Simulation summary

Task: estimate the r2SCAN, from the optical spectrum result for CaCr4C4 (space group I4/m, no. 87).
Answer: conduction-electron plasma energy 2.18 eV